DFT results

fluorinated monoclinic HfO2(-111), with 18.3 F per nm², F atom (bonded to C, and to Hf of the surface) of intact adsorbed hexafluorobutadiene, coverage 0.76 per nm² / HSE06 ΔSCF on r2SCAN+rVV10 geometries (remark: its lab check passed, but had no case like this; the surface is metastable, as it has a lower form) / EB(F 1s) (adsorbate-free surface E_vac = 0, calibrated to one experimental line) 693.55 eV